At the SevenNet-l3i5 (machine-learned potential) level, the (001) surface of anhydrite (CaSO4) (space group Cmcm) (10.5 Å film) shows a surface energy of 0.3 J/m².
At the PBEsol level, a neutral interstitial H atom (H_i) in TaW2 (space group Fmmm) (36-site supercell, μ_W at the W-rich limit) (remark: doubtful: it includes the strain energy of another functional's geometry) shows a defect formation energy of -0.1 eV.
At the PET-OMat-S (machine-learned potential) level, YAgIn (space group I4mm) shows a shear modulus (Hill average) of 22.19 GPa, a Young's modulus (Hill average) of 59.24 GPa, an elastic constant C11 of 72.54 GPa, an elastic constant C12 of 48.65 GPa, an elastic constant C13 of 53.74 GPa and an elastic constant C33 of 85.45 GPa.
At the r2SCAN level, Se replacing P (Se_P) in a sheet of PbPTe3 (1 in every 6 substituted) shows a net spin moment of the cell of 1 μB and a largest spin moment on one atom of 0.129 μB.
According to PBE+D2, As replacing Se (As_Se) (next to 3 Sb) in a sheet of GeSb2Se4 (doped with 25% arsenic, biaxially strained in-plane by +2.4%) (remark: doubtful) has a net spin moment of the cell of 0.001 μB and a largest spin moment on one atom of 0.000 μB.
According to PET-OMat-S+D3(BJ) (machine-learned potential), the (110) surface of B1 potassium chloride (d_slab = 8.8 Å) has a surface energy of 0.4 J/m². When KCl (Fm-3m) is measured, the surface energy is 0.11 J/m² (298 K).
At the MACE-MPA-0 (machine-learned potential) level, GeSi2N4 (space group Pm) shows an energy of formation of -0.8 eV per atom.
At the PET-MAD-S 1.6+D3(BJ) (machine-learned potential) level, ordered CdTe0.125Se0.875 (space group P3m1) shows a volume of 29 Å³ per atom.
According to PBEsol, the (100) surface of ordered Ga0.2Al0.8As (space group Imm2) (d_slab = 6.0 Å) has a surface energy of 0.8 J/m².
At the PBE0@PBE level, a sheet of GeSn2S3Se3 (space group Cm) (2 layers thick) (remark: doubtful) shows an electron affinity of 4.8 eV.
According to PBEsol, ordered InP0.5As0.5 (space group P3m1) has a lattice constant a of 4.221 Å, a lattice constant c of 6.938 Å, a density of 5.204 g/cm³, a mean distance to the nearest neighbour of 2.572 Å and a shortest distance between two atoms of 2.555 Å.
According to PBEsol, ScTaFe (space group Fmmm) has an energy of formation of -0.1 eV per atom.